Simulation summary

adsorbate-free Si(001)-(2×1) strained biaxially by −3.0% in the surface plane, reaction SiH3CH3(g) → SiH2CH3* + H* (dissociative adsorption) at the two atoms of one dimer (bare Si and bare Si), 2.22 nm² surface cell; transition-state theory on HSE06-D3(BJ)//r²SCAN+rVV10 (remark: r2SCAN+rVV10 missed its lab check on barriers); log10 of the rate constant of crossing the barrier in s⁻¹ (from the adsorbed state, 800 °C) 10.7; log10 of the rate constant of crossing the barrier in s⁻¹ (from the adsorbed state, 1000 °C) 10.9
SiO2(101) surface (α-cristobalite) bearing 4.9 OH/nm² as single silanols, reaction O-AlEt2* + NH3 → O-AlEt(NH2)* + C2H6 (co-reactant's ligand exchange; following O-H* + AlEt3 → O-AlEt2* + C2H6; the grafted Al is bonded to one O and one OH of the surface), 1.63 nm² surface cell; transition-state theory on ωB97M-V//r²SCAN+rVV10 (remark: r2SCAN+rVV10 missed its lab check on barriers); log10 of the rate constant of crossing the barrier in s⁻¹ (from the adsorbed state, 400 °C) 6.2
clean Si(001)-2×1, reaction AsH2C(CH3)3(g) → AsHC(CH3)3* + H* (dissociative adsorption; AsHC(CH3)3 goes to the Si atom and H to the Ge atom) at neighbouring atoms of two dimers in one row (bare Si and bare Ge), 2.36 nm² cell; transition-state theory on HSE06-D3(BJ)//r²SCAN+rVV10 (remark: r2SCAN+rVV10 missed its lab check on barriers; a state with two lone dangling bonds may have a lower, spin-polarized form); log10 of the rate constant of crossing the barrier in s⁻¹ (from the adsorbed state, 400 °C) 9.1; log10 of the rate constant of crossing the barrier in s⁻¹ (from the adsorbed state, 600 °C) 9.9; log10 of the rate constant of crossing the barrier in s⁻¹ (from the adsorbed state, 800 °C) 10.5; log10 of the rate constant of crossing the barrier in s⁻¹ (from the adsorbed state, 1000 °C) 10.9